Simulation summary

cubic Ba<sub>2</sub>ScFeO<sub>6</sub> (space group Fm-3m) by DFT (r2SCAN) (remark: not the ground state) → magnetic moment 0.3 μB/atom
NiCu3 (space group Pm-3m), on the lattice of NiPt3 by DFT-PBEsol → magnetic moment 0.0 μB/atom
Cs<sub>2</sub>KCuF<sub>6</sub> double perovskite, -2.4% (111) biaxial strain by PBEsol+U+SOC → magnetic moment 0.2 μB/atom
trigonal CoPdAu<sub>2</sub>In (space group P3m1) by DFT-PBEsol (remark: not the ground state) → magnetic moment 0.4 μB/atom
trigonal VWSe<sub>3</sub>Te (space group P3m1), using the NbWSe<sub>3</sub>Te cell parameters by DFT (LDA) → magnetic moment 0.1 μB/atom
Ti3CoRh2 (space group P4/mmm) by DFT (r2SCAN) (remark: doubtful) → magnetic moment 0.0 μB/atom
triclinic Ta<sub>3</sub>CrMo<sub>2</sub>Co<sub>3</sub>Pt<sub>3</sub> (space group P-1) by hybrid DFT (HSE06) (remark: doubtful: it relaxed to a cell whose proportions differ from the given one's by over 8%) → magnetic moment 0.6 μB/atom
tetragonal BaMnSn (space group P4/nmm) by TASK → magnetic moment 0.0 μB/atom
tetragonal Ta<sub>5</sub>Fe (space group P4/mmm), +1.2% (100) biaxial strain by HSEsol → magnetic moment 0.1 μB/atom
rhombohedral CsOsF<sub>6</sub> (cesium hexafluoroosmate(V)) (space group R-3m), shear strain of +2.4% between the [1-100] and [11-20] directions by hybrid DFT (HSE06) → magnetic moment 0.4 μB/atom
tetragonal CoAlGe (space group P4/nmm) by DFT-PBEsol → magnetic moment 0.1 μB/atom
cubic MnFe<sub>2</sub>Al (space group Fm-3m) by DFT (r2SCAN) (remark: not the ground state) → magnetic moment 1.9 μB/atom; vs observed: saturation moment per atom 0.395 μB (L2_1)
Mn1 Pt4 Ta2 V1 (space group Cmmm) by HSEsol → magnetic moment 0.5 μB/atom
defect chalcopyrite manganese gallium selenide, -3.6% biaxial (001) strain at constant perpendicular cell length by DFT (LDA) → magnetic moment 0.7 μB/atom
CrSnO2 (space group P63/mmc), +1.5% biaxial strain in the (11-20) plane by DFT (LDA) → magnetic moment 0.7 μB/atom
Ca4CoCuAg2N2 (space group I4/mmm) by DFT (LDA) → magnetic moment 0.1 μB/atom
ThCr2Si2-type LaCo2P2 (space group I4/mmm), at 6 GPa by r2SCAN+SOC → magnetic moment 0.3 μB/atom; vs observed: LaCo2P2 (tetragonal, I4/mmm) at ambient pressure: saturation moment per atom 0.156 μB (magnetic measurement)
Sc3Mn2Zn (space group P4/mmm) by hybrid DFT (HSE06) → magnetic moment 1.2 μB/atom
Ba2IrNiO6 (space group Fm-3m), +3% biaxial strain in the (001) plane, other dimensions held by r2SCAN+rVV10 → magnetic moment 0.5 μB/atom
orthorhombic Li<sub>3</sub>RhO<sub>4</sub> (space group Cmmm), -2% (010) biaxial strain by DFT (r2SCAN) → magnetic moment 0.0 μB/atom
Heusler MnRh<sub>2</sub>Al by r2SCAN+rVV10 → magnetic moment 1.1 μB/atom
tetragonal GdCuOSe (space group P4/nmm), +2.25% strain applied along the [100] axis by hybrid DFT (HSE06) → magnetic moment 1.8 μB/atom
cubic Mn<sub>3</sub>ZnC (space group Pm-3m) by vdW-DF-C09 → magnetic moment 1.4 μB/atom; vs observed: saturation moment per atom 0.942 μB (cubic perovskite, ferromagnetic cubic phase, extrapolated from 231 K)
monoclinic SnVS<sub>4</sub> (space group P2/m) by BEEF-vdW (remark: doubtful: it relaxed to a cell whose proportions differ from the given one's by over 8%) → magnetic moment 0.1 μB/atom